## SiH3SiH2SiH2 adsorbed on Si-terminated CoSi2(111) precovered with 3.4 (EtCp) per nm², 1.49 nm² cell
rev-vdW-DF2 results
remark: this method missed its lab check on clean surfaces; a pose with a barely broken bond is lower; an adsorbed state may be short-lived; the layer has a lower arrangement that the search missed; the clean surface was searched harder than the layer; the clean surface's cell may differ in width
shift in adsorption energy vs. the clean surface (positive if weaker): 1.26 eV

## Si2Cl6 on Si-terminated Mo3Si(110) with 3.0 preadsorbed PF3 per nm², lateral cell area: 1.35 nm²
RPBE//rev-vdW-DF2 results
remark: the same calculation in rev-vdW-DF2 missed its lab check on clean surfaces; it binds differently on the clean surface
shift in adsorption energy vs. the clean surface (positive if weaker): -0.28 eV

## NH2NH adsorbed on Ir(111) precovered with 2.5 Me-amd per nm², 1.61 nm² cell, Me-amd: N,N'-dimethylacetamidinate
RPBE//rev-vdW-DF2 results
remark: the same calculation in rev-vdW-DF2 missed its lab check on clean surfaces; the clean surface's cell may differ in width
shift in adsorption energy vs. the clean surface (positive if weaker): 0.59 eV

## atomic N adsorbed on Ru(0001) precovered with 1.3 dmbd per nm², 1.59 nm² cell, dmbd: 2,3-dimethylbutadiene
optB88-vdW//rev-vdW-DF2 results
remark: the same calculation in rev-vdW-DF2 missed its lab check on clean surfaces; the clean surface's cell may differ in width
shift in adsorption energy vs. the clean surface (positive if weaker): -0.06 eV

## Al-precovered Rh(211) (5.6 Al per nm²) with adsorbed RhCl(PF3)2, lateral cell area: 1.78 nm²
optB88-vdW//rev-vdW-DF2 results
remark: the same calculation in rev-vdW-DF2 missed its lab check on clean surfaces; an adsorbed state may be short-lived; it may split as it lands; a bond is so stretched that an adsorbate may be little more than its pieces; the clean surface was searched harder than the layer
shift in adsorption energy vs. the clean surface (positive if weaker): 0.32 eV

## COOH on acac-precovered Mo(321) (1.8 acac/nm²), 1.67 nm² cell, acac: acetylacetonate
optB88-vdW//rev-vdW-DF2 results
remark: the same calculation in rev-vdW-DF2 missed its lab check on clean surfaces; the layer has a lower arrangement that the search missed; the clean surface's cell may differ in width
shift in adsorption energy vs. the clean surface (positive if weaker): -0.08 eV

## Si2Cl6/PtSi(011) (b < a < c setting, Si-terminated) with 17.7 Pt/nm² preadsorbed, lateral cell area: 1.58 nm²
r²SCAN+rVV10//rev-vdW-DF2 results
remark: the same calculation in rev-vdW-DF2 missed its lab check on clean surfaces; it binds differently on the clean surface
shift in adsorption energy vs. the clean surface (positive if weaker): -0.46 eV

## Co(CH2CHCH2)(CO)3 on Co/Si-terminated CoSi(100) in the presence of preadsorbed silicon (14.1 × 10¹⁴ atoms/cm²), lateral cell area: 1.56 nm²
RPBE//rev-vdW-DF2 results
remark: the same calculation in rev-vdW-DF2 missed its lab check on clean surfaces; the surface itself rearranges; an adsorbed state may be short-lived
shift in adsorption energy vs. the clean surface (positive if weaker): 0.66 eV